Computed values

formula, space group, case, measured, method, result
Au2 S4 Si1 Tl2, Ibam, -, -, r²SCAN, density 7.17 g/cm³; energy above competing phases 55 meV/atom; cohesive energy 3.53 eV/atom
In1 Mo1 O4, C2/m, -, -, r2SCAN+rVV10, density 6.44 g/cm³; energy above competing phases 28 meV/atom; cohesive energy 5.35 eV/atom
CsCl-type NiSi, -, -, NiSi (Pnma): density = 5.92 g/cm³, r²SCAN, density 6.57 g/cm³; cohesive energy 4.90 eV/atom; states at Fermi level 0.212 per eV per atom
CaSiN2, P41212, -, -, r²SCAN, density 3.22 g/cm³; cohesive energy 5.50 eV/atom
Al2 C2 N1 O2 Sc3, R-3m, -, -, r²SCAN, density 3.71 g/cm³; energy above competing phases 35 meV/atom; cohesive energy 6.44 eV/atom
SnSeS, P-3m1, -, -, r2SCAN+rVV10, density 5.15 g/cm³; energy above competing phases 11 meV/atom; cohesive energy 3.55 eV/atom
Al1 Si1 Te3, P-31m, -, -, r2SCAN+D4, density 4.95 g/cm³; energy above competing phases -21 meV/atom
Ba1 In2 Tl2, I4/mmm, -, -, r²SCAN, density 8.11 g/cm³; cohesive energy 2.61 eV/atom; states at Fermi level 0.372 per eV per atom
Ag1 Cu1 Ni2 Sn4, P-3m1, -, -, r²SCAN, density 8.45 g/cm³; energy above competing phases 22 meV/atom; cohesive energy 3.72 eV/atom; states at Fermi level 0.38 per eV per atom
Al2 O5 Si1, Imm2, -, Al2 O5 Si1 (β): density = 3.25 g/cm³, r²SCAN, density 2.35 g/cm³
Au1 H3 K2, C2/c, -, -, r²SCAN, density 3.87 g/cm³; energy above competing phases 27 meV/atom; cohesive energy 2.28 eV/atom
KGeIO6, P312, -, -, r²SCAN, density 4.20 g/cm³; energy above competing phases 6 meV/atom; cohesive energy 3.71 eV/atom
KBa4B3P6, Im-3m, -, -, r²SCAN, density 3.13 g/cm³; energy above competing phases 122 meV/atom; cohesive energy 4.21 eV/atom
Cu1 F1 Sr1 Te1, P4/nmm, -, -, r²SCAN, density 5.98 g/cm³; energy above competing phases 11 meV/atom; cohesive energy 4.33 eV/atom
Be7 F1 Nb1 O9, P2_1, spin-paired calculation, -, r²SCAN, density 3.65 g/cm³; cohesive energy 6.29 eV/atom
Cs3PdClF4, Cmcm, -, -, r2SCAN+rVV10, density 4.17 g/cm³; energy above competing phases 30 meV/atom; cohesive energy 3.66 eV/atom
Ca1 Os2 P2, I4/mmm, -, -, r²SCAN, density 9.87 g/cm³; energy above competing phases -41 meV/atom; cohesive energy 5.76 eV/atom; states at Fermi level 0.26 per eV per atom
Re2BeB, P3m1, -, -, r²SCAN, density 14.72 g/cm³; cohesive energy 6.28 eV/atom; states at Fermi level 0.52 per eV per atom
Bi1 O2 Rb1, Ima2, -, -, r²SCAN, density 5.80 g/cm³; energy above competing phases 86 meV/atom; cohesive energy 3.56 eV/atom
Ac1 Si3, P6_3/mmc, -, -, r²SCAN, density 6.05 g/cm³; energy above competing phases 123 meV/atom; cohesive energy 4.71 eV/atom; states at Fermi level 0.41 per eV per atom
α-Li3N, -, -, density = 1.27 g/cm³, r²SCAN, density 1.33 g/cm³; energy above competing phases -252 meV/atom; cohesive energy 2.83 eV/atom
Sc1 Tc1 Y2, Pnma, -, -, r²SCAN, density 5.25 g/cm³; energy above competing phases 52 meV/atom; cohesive energy 4.71 eV/atom; states at Fermi level 0.83 per eV per atom
stibnite (Sb2S3), -, -, "density = 4.64 g/cm³ (288 to 298 K), cohesive energy = 3.12 eV per atom (heats of formation)", r2SCAN+rVV10, density 4.57 g/cm³; energy above competing phases -68 meV/atom; cohesive energy 3.28 eV/atom
CdBF4, C2/m, -, -, r²SCAN, density 3.87 g/cm³; cohesive energy 4.49 eV/atom